{"compound": "amorphous AlSiBON (31.4 at.% Al, 7.6 at.% Si, 3.4 at.% B, 38 at.% O and 19.6 at.% N)", "method": "r2SCAN+rVV10", "remark": "a learned potential made the glass", "optical relative permittivity ε_opt": 3.15, "static dielectric constant (electronic + ionic)": 8.30}
{"compound": "amorphous Si55P23Al22 oxide", "method": "r2SCAN+rVV10", "remark": "a learned potential made the glass", "constant-volume specific heat (harmonic approximation, 500 K) [kJ/(kg K)]": 0.969, "constant-volume specific heat (harmonic approximation, 600 K) [kJ/(kg K)]": 1.03}
{"compound": "amorphous Sb35Ge7Se58", "method": "r2SCAN with HSE06's shift", "remark": "a learned potential made the glass; this method failed a lab check: Tauc gap, between like materials", "computed Tauc gap [eV]": 1.336}
{"compound": "amorphous Sn63Al37 oxide", "method": "r2SCAN meta-GGA", "remark": "a learned potential made the glass", "total dielectric constant (electronic + ionic)": 12.466}
{"compound": "amorphous IZO (In:Zn = 67:33)", "method": "r2SCAN+rVV10", "remark": "a learned potential made the glass", "optical relative permittivity ε_opt": 4.52, "static dielectric constant (electronic + ionic)": 14.5}
{"compound": "amorphous SiCaON (23.8 at.% Si, 18.7 at.% Ca, 39.6 at.% O and 17.8 at.% N)", "method": "r2SCAN with HSE06's shift", "remark": "a learned potential made the glass", "computed Tauc gap [eV]": 5.244, "n (λ = 633 nm)": 1.786}
{"compound": "amorphous hafnium lanthanum yttrium silicon oxide (La/(Hf+La+Y+Si) = 0.19, Y/(Hf+La+Y+Si) = 0.19, Si/(Hf+La+Y+Si) = 0.09)", "method": "r2SCAN+rVV10", "remark": "a learned potential made the glass", "ρ [g/cc]": 7.45}
{"compound": "amorphous AlSiON (27.3 at.% Al, 14.7 at.% Si, 33 at.% O and 24.9 at.% N)", "method": "r2SCAN meta-GGA", "remark": "a learned potential made the glass", "total dielectric constant (electronic + ionic)": 8.901}
{"compound": "amorphous Al2HfO5", "system": "zirconium substituting for hafnium (ZrHf), site-to-site average", "method": "HSE06 hybrid DFT", "remark": "this method missed its lab check; a learned potential made the glass; only 1 of 6 sites gave a value", "vertical transition level (0 → +1) relative to the valence band maximum [eV]": -0.49, "unrelaxed charge transition level, energy below E_CBM, 0 → +1 in the 0 geometry [eV]": 6.00}
{"compound": "amorphous Se-As-Ge (31 at.% As and 7 at.% Ge, balance Se)", "method": "r2SCAN with HSE06's shift", "remark": "a learned potential made the glass", "n (λ = 1550 nm)": 2.692}
{"compound": "amorphous Fe66Zr18B16", "method": "r2SCAN meta-GGA", "remark": "a learned potential made the glass", "ρ [g/cc]": 7.16}
{"compound": "ZrHfLaOxNy glass (Zr:Hf:La = 41:33:26, O:N = 86:14)", "method": "r2SCAN with HSE06's shift", "remark": "a learned potential made the glass", "computed Tauc gap [eV]": 3.893, "n (λ = 633 nm)": 2.233}
{"compound": "amorphous hafnium tantalum yttrium silicon oxide (Ta/(Hf+Ta+Y+Si) = 0.19, Y/(Hf+Ta+Y+Si) = 0.12, Si/(Hf+Ta+Y+Si) = 0.06)", "method": "r2SCAN+rVV10", "remark": "a learned potential made the glass; this method failed its lab check; its conductivities tend to be low", "vibrational thermal conductivity at 600 K in the Allen–Feldman model [W/(m·K)]": 0.928}
{"compound": "amorphous Ge-Se-Sb-Te (29 at.% Se, 14 at.% Sb and 13 at.% Te, balance Ge)", "method": "r2SCAN with HSE06's shift", "remark": "a learned potential made the glass; this method failed a lab check: Tauc gap, between like materials", "computed Tauc gap [eV]": 0.573}
{"compound": "amorphous Fe-P-Co (10 at.% P and 5 at.% Co, balance Fe)", "method": "r2SCAN meta-GGA", "remark": "a learned potential made the glass; some cells are partly ordered", "ρ [g/cc]": 7.42}
{"compound": "amorphous Ti-N (31 at.% N, balance Ti)", "method": "r2SCAN meta-GGA", "remark": "a learned potential made the glass; some cells are partly ordered", "Kubo–Greenwood ρdc at room temperature [μΩ cm]": 221}